With optB86b-vdW, we obtain for a stack of two antiparallel HfSe2 monolayers slipping from the AbC AcB to the AbC BaC stacking sequence (in-plane lattice strained -2% along both axes, site letters run upward, cations lowercase and anions uppercase) (remark: not checked against measurements) a lattice constant (fixed at the lone layer's with this strain) of 3.654 Å, a 2D elastic constant C11 of one layer of 82.6 N/m and a 2D elastic constant C12 of one layer of 18.3 N/m.
Calculations on an α-In2Se3/α-In2Se3 bilayer (top layer fourfold side down, bottom layer fourfold side up) undergoing interlayer translation from AcBbA BcCaB to AcBbA CaAbC (in-plane lattice strained -4% along both axes, site letters run upward, cations lowercase and anions uppercase) with r²SCAN+rVV10 (remark: not checked against measurements; a layer's own planes slip at some shifts, so it may keep its form only by symmetry) yield a lattice constant (fixed at the lone layer's with this strain) of 3.867 Å, a change in the electrostatic potential step (vacuum above minus below) of 16.5 mV, a switchable 2D polarization (half the magnitude of the change in the vertical dipole per area) of 0.073 pC/m, an interlayer binding energy of 15.64 meV/Å² and a peak interlayer shear stress of 255 MPa.
With r²SCAN+rVV10, we obtain for a 4-layer stack of InSe in AbbA CaaC AccA CbbC stacking (stacking listed bottom to top, anions in uppercase) a lattice constant (fixed at the lone layer's) of 4.005 Å.
Calculations on a 5-layer stack of BN in Ab Ca Bc Cb Bc stacking (sites lettered from the bottom, anions in capitals) with rev-vdW-DF2 (remark: not checked against measurements) yield a lattice constant (fixed at the lone layer's) of 2.509 Å, an interlayer binding energy (per interface) of 21.25 meV/Å², an electrostatic potential step (vacuum above minus below) of -280.0 mV and an out-of-plane 2D polarization (positive upward) of -2.479 pC/m.
Calculations on a bilayer of MoSSe (S-Mo-Se from the bottom) on MoSe2 sliding from AbA BaB to AbA CbC stacking (bottom-up stacking notation, uppercase anions, strained into a commensurate 1×1 cell) with DFT (LDA) (remark: not checked against measurements) yield a lattice constant of 3.211 Å, a change in the electrostatic potential step (vacuum above minus below) of -23.5 mV, a switchable 2D polarization (half the magnitude of the change in the vertical dipole per area) of 0.104 pC/m, a sliding barrier (out of AbA BaB stacking) of 31.17 meV per unit cell, a sliding barrier per area (out of AbA BaB stacking) of 3.490 meV/Å² and a sliding barrier (out of AbA CbC stacking) of 5.73 meV per unit cell.
With DFT (LDA), we obtain for a 5-layer stack of WSe2 in AbA BaB AbA BaB AbA stacking (sites lettered from the bottom, anions in capitals) (remark: not checked against measurements) a lattice constant (fixed at the lone layer's) of 3.252 Å, an electrostatic potential step (vacuum above minus below) of 0.0 mV and an out-of-plane 2D polarization (positive upward) of 0.000 pC/m.
With r²SCAN+rVV10, we obtain for a bilayer of α-In2Se3-type Ga2Se3 (fourfold side up) on α-In2Se3-type Ga2Se3 (fourfold side down) sliding from AbBcA BcAaB to AbBcA CaBbC stacking (stacking listed bottom to top, anions in uppercase) (remark: not checked against measurements) a lattice constant (fixed at the lone layer's) of 3.776 Å, a magnitude of the electrostatic potential step across a lone α-In2Se3-type Ga2Se3 layer on this lattice of 1.285 V and an interlayer binding energy (in AbBcA BcAaB stacking) of 16.99 meV/Å².
With r²SCAN+rVV10, we obtain for an antiparallel two-layer stack whose upper PtSe2 layer glides over the lower SnS2 layer from AbC AcB to AbC BaC stacking order (bottom-up stacking notation, uppercase anions, strained into a commensurate 1×1 cell) (remark: not checked against measurements) a lattice constant of 3.671 Å, a biaxial strain of the SnS2 layer of 0.45 %, a biaxial strain of the PtSe2 layer of -0.43 %, a change in the electrostatic potential step (vacuum above minus below) of -165.2 mV, a switchable 2D polarization (half the magnitude of the change in the vertical dipole per area) of 0.731 pC/m and an interlayer binding energy (in AbC AcB stacking) of 17.18 meV/Å².
Calculations on a 5-layer stack of WS2 in AbA BcB CbC AcA CbC stacking (stacking listed bottom to top, anions in uppercase) with DFT (LDA) (remark: not checked against measurements) yield a lattice constant (fixed at the lone layer's) of 3.131 Å, an electrostatic potential step (vacuum above minus below) of -80.7 mV and an out-of-plane 2D polarization (positive upward) of -0.715 pC/m.
Calculations on a parallel bilayer of SnSe2 sliding from AbC AbC to AbC BcA stacking (sites lettered from the bottom, anions in capitals) with r²SCAN+rVV10 yield a lattice constant (fixed at the lone layer's) of 3.816 Å.
Calculations on a pair of identically oriented GaSe monolayers undergoing interlayer slip from AbbA BccB to AbbA CaaC stacking (stacking listed bottom to top, anions in uppercase) with DFT (LDA) (remark: not checked against measurements) yield a lattice constant (fixed at the lone layer's) of 3.706 Å, a change in the electrostatic potential step (vacuum above minus below) of 61.7 mV, a switchable 2D polarization (half the magnitude of the change in the vertical dipole per area) of 0.273 pC/m, a sliding barrier of 14.63 meV per unit cell, a sliding barrier per area of 1.229 meV/Å² and a peak interlayer shear stress of 293 MPa.
With rev-vdW-DF2, we obtain for parallel-stacked bilayer MoS2 along the AbA BcB → AbA CaC sliding path (stacking listed bottom to top, anions in uppercase) (remark: not checked against measurements) a lattice constant (fixed at the lone layer's) of 3.163 Å, a change in the electrostatic potential step (vacuum above minus below) of 125.3 mV, a switchable 2D polarization (half the magnitude of the change in the vertical dipole per area) of 0.555 pC/m, a 2D elastic constant C11 of one layer of 137.9 N/m and a 2D elastic constant C12 of one layer of 32.2 N/m.